DFT results

Si in Fd-3m, As on Si's site at the intrinsic stacking fault on (111), charge +1, relative to its site in the bulk by HSE06 on r²SCAN geometries (VASP) (remark: not checked against measurements; may be wrong, to judge by measurements) => site energy at 0.4 Å from the fault center (hexagonal stacking) 0.004 eV, site energy at 2.8 Å from the fault center (hexagonal stacking) -0.003 eV
regular Si-O bond near the interface of SiO2 on the polar faces of 4H-SiC, 0.1 Å into the amorphous SiO2 from interface 1, the Si face, (0001), of 4H-SiC against SiO2, total charge 0, reaction: Si-O + H2O → Si-OH + H-O by HSE06 + transition-state theory with a kT/h prefactor (remark: one path at one site in one model; the bonds that change differ from those named; not checked against measurements) => log₁₀ of the forward reaction rate (s⁻¹) including zero-point energy at 125 °C -52.6, log₁₀ of the forward reaction rate (s⁻¹) including zero-point energy at 400 °C -25.6, decadic logarithm of the ZPVE-corrected rate constant of the reverse reaction in s⁻¹ at 125 °C 10.5, decadic logarithm of the ZPVE-corrected rate constant of the reverse reaction in s⁻¹ at 400 °C 11.7
interstitially incorporated Ge in amorphous TiN, relaxed from the largest voids, mean over sites by r2SCAN meta-GGA (remark: this method missed its lab check; a learned potential made the glass; other atoms move most in some hops; the glass settled further at some sites; single hops understate the barrier to diffusion) => activation energy of the lowest-barrier elementary jump 1.12 eV, solution energy at the easiest hop's saddle against bulk Ge 2.32 eV
SiH3 adsorbed on Si-terminated NiSi2(111) precovered with 3.3 acac per nm², 1.54 nm² cell, acac: acetylacetonate by r²SCAN+rVV10//rev-vdW-DF2 (remark: the same calculation in rev-vdW-DF2 missed its lab check on clean surfaces) => ΔE_form (ref. SiH4(g) and H2(g)) -0.50 eV
gas-phase dissociation RhCp(C2H4) → RhCp + C2H4 by r²SCAN-D4//ωB97X-D3(BJ) (remark: not checked against measurements) => bond dissociation energy at 0 K 2.07 eV
isolated Mo adatom on Ta(110) with 25% Al in the top layer by RPBE (remark: the same calculation in r2SCAN+rVV10 missed its lab check on metal adatoms; the added element's arrangement is assumed) => adsorption energy relative to the free atom (negative = bound) -4.718 eV
reaction Mo((CH3)3CN)2(N(CH3)2)2(g) + 8 SiHCl3(g) → MoSi2(s) + 6 SiCl4(g) + 2 CH3C(CH2)CH3(g) + 2 CH3NCH2(g) + 6 H2(g) + N2(g) by ωB97M-V with measured sublimation enthalpies and rev-vdW-DF2's formation energy of the solid (remark: this method missed its lab check) => ΔH_rxn(298 K) 0.24 eV
unsupported 12-cation-layer ZrO2 (011) slab cleaved from the antipolar Pbca phase, indexed on a 10.1 × 5.3 × 5.1 Å cell, bare by one-shot HSE06 on r²SCAN+rVV10 orbitals and geometries (remark: not checked against measurements) => E_surf (mean of both faces) 1.61 J m⁻², ΔE vs. bulk monoclinic (P21/c) 364.0 meV per cation, energy of the parent bulk crystal relative to the bulk monoclinic (P21/c) phase 54.5 meV per cation
S-doped InP (F-43m, 6.1×10²⁰ cm⁻³, 3.12% of P sites substituted), periodic array of neutral dopants, at the undoped r2SCAN+rVV10 lattice, no spin-orbit coupling by r2SCAN meta-GGA (remark: not checked against measurements; the Fermi level is uncertain; the sampled k-points may miss some valleys) => EF relative to the CB edge 0.963 eV
gas-phase O⁺ formation via e⁻ + NiO → Ni + O⁺ + 2e⁻ by PBE0-D3(BJ)//ωB97X-D3(BJ) (remark: not checked against measurements; the double hybrid and the other functionals disagree) => minimum energy thermochemically required for the reaction at 0 K 17.41 eV
gaseous Rh(CO)(PF3)⁻, singlet, anion of: carbonyl(trifluorophosphine)rhodium by ωB97X-D3(BJ) => zero-point energy correction 0.470 eV, min. harmonic vib. freq. 18 cm-1, highest harmonic frequency 1969 cm-1
amorphous In-Ga-Zn-O (In:Ga:Zn = 10:1:1), O atom (bonded to 2 In and 1 Ga; 3.94 Å from the defect) at an O vacancy (charge 0; the missing O was bonded to 3 In; nearest metals In at 1.7 Å, In at 2.1 Å, In at 2.1 Å, In at 3.1 Å and In at 3.6 Å) by HSE06 on r²SCAN geometries (remark: such values missed their lab check; a learned potential made the glass) => oxygen-17 quadrupolar coupling C_Q 4.84 MHz
pristine surface of amorphous InGaZnO4, Cl atom (bonded to Al, and to Zn of the surface) of intact adsorbed AlMe2Cl, coverage 0.86 per nm² by HSE06 ΔSCF on r²SCAN+rVV10 geometries (remark: its lab check passed, but had no case like this; one small patch, and a learned potential made the glass; at best metastable, as a reacted form is lower) => Cl 2p3/2 XPS peak position on a binding-energy scale zeroed at the adsorbate-free surface's vacuum level and calibrated with one measured line 205.23 eV
first transition state in the aqueous cleavage of the Si-H bond of Si(SiH3)F2-H (a cluster model of silicon) by F⁻, 3 further explicit waters, etchant at 1 mol/L, associative path; at this point: Si-F forms and Si-O forms by B3LYP-D4/C-PCM => internuclear distance of the scissile Si–H bond to the leaving group 1.472 angstrom, imaginary-mode frequency νi (magnitude) 124 cm-1
amorphous InZnO_x (In/Zn = 1/3), Zn atom (bonded to 4 O; 2.70 Å from the defect) at interstitial H (charge -1; as a hydroxyl; nearest metals In at 2.3 Å, Zn at 2.4 Å, Zn at 2.6 Å, In at 2.7 Å and Zn at 2.7 Å) by r2SCAN meta-GGA (remark: not checked against measurements; a learned potential made the glass; it may ionize in a larger cell; metals trap two of the electrons, and in HSE06 such forms are almost never as stable as charge +1; without the cell's charged background, about 0.2 eV higher per unit of positive charge; with the core hole its sign may differ) => initial-state contribution to the Zn 1s binding energy shift from the average over Zn atoms in the defect-free film 0.10 eV, change in the atom's initial-state Zn 1s binding energy on introducing the defect 0.10 eV
nickel (111) surface with adsorbed NH, 0.85 nm² cell by r²SCAN+rVV10//rev-vdW-DF2 (remark: not checked against measurements; its magnetic state may differ from rev-vdW-DF2's) => mean energy of formation per adsorbate from NH3(g) and H2(g) at 7.1 per nm² -0.04 eV
van der Waals bilayer of WSSe in AbA BcB registry with the S sides of its two S-W-Se layers facing each other, sites lettered from the bottom, anions in capitals, doped by two symmetric gates, carriers at 300 K, atoms held fixed, steps are vacuum above minus below, each extrapolated to the plane midway between the outermost atoms by rev-vdW-DF2 with spin-orbit coupling (remark: the same calculation in r2SCAN+rVV10 missed its lab check) => out-of-plane potential step at hole sheet concentration ps = 3×10¹³ cm⁻² -58.3 mV, out-of-plane potential step at hole sheet concentration ps = 1×10¹³ cm⁻² -67.6 mV, out-of-plane potential step at hole sheet concentration ps = 0.3×10¹³ cm⁻² -71.2 mV, Δφ at zero carrier concentration -72.8 mV, out-of-plane potential step at electron sheet concentration ns = 0.3×10¹³ cm⁻² -64.7 mV, out-of-plane potential step at electron sheet concentration ns = 1×10¹³ cm⁻² -49.5 mV
amorphous In-Ga-Zn oxide (In:Ga:Zn = 5:1:6), O atom (bonded to 3 In and 1 Zn; 3.18 Å from the defect) at an O vacancy (charge +2; the missing O was bonded to 1 In and 3 Zn; nearest metals Zn at 2.0 Å, In at 2.3 Å, Zn at 2.4 Å, Zn at 2.5 Å and In at 3.6 Å) by LAK on r²SCAN geometries (remark: such values missed their lab check; a learned potential made the glass) => oxygen-17 quadrupolar coupling C_Q 2.59 MHz
ZB Zn0.67Mg0.33O containing 16.7% beryllium (cation basis), stress-free, one quasi-random Zn24Mg16Be8O48 cell by HSE06 on r²SCAN+rVV10 geometries (remark: this method missed its lab check) => calculated band gap Eg (counting any defect levels) 3.69 eV
amorphous In-Ga oxide (In:Ga = 1:2), O atom (bonded to 1 In and 2 Ga at 1.82 to 2.12 Å), defect-free, quenched sample 1 by r2SCAN meta-GGA (remark: such values missed their lab check; a learned potential made the glass) => oxygen-17 quadrupolar coupling C_Q 5.10 MHz, quadrupolar asymmetry parameter ηQ 0.20
aqueous conversion of [In(NH3)4(H2O)2]³⁺ (octahedral, singlet) to [In(NH3)4(H2O)]³⁺ (trigonal bipyramidal, singlet), balanced by liquid water by ωB97M-V/SMD//B3LYP-D4 with no outer waters (remark: not checked against measurements) => change in standard Gibbs free energy at 25 °C 21.8 kJ/mol
SiMe2(OMe)2 adsorbed on hydroxylated α-Al2O3(0001), with 15.3 bridging OH per nm², coverage 0.73 per nm², intact by r²SCAN+rVV10 (remark: not checked against measurements) => energy of adsorption, negative when adsorption is favorable -0.79 eV
freestanding (110)-oriented nonpolar Pbcn HfO2 thin film with a thickness of 4 cation layers, indexed on a 4.9 × 5.7 × 5.2 Å cell, with 3 H2O taken up on each face per 39 Å² cell by r²SCAN+rVV10 (remark: not checked against measurements) => average cation Bader charge in cation layer 1 from the surface (averaged over both surfaces) 2.67 e, average cation Bader charge in cation layer 2 from the surface (averaged over both surfaces) 2.67 e
an adlayer of C6H6 on Si-terminated tetragonal WSi2(112), 1.66 nm² cell by rev-vdW-DF2 (remark: a forced packing, past saturation; lies above a mixture of thinner and denser layers in rev-vdW-DF2) => electron work function at a surface coverage of 3.0 nm⁻² 4.16 eV, layer-averaged Bader charge of the adsorbates at a surface density of 3.0 nm⁻² -1.05 e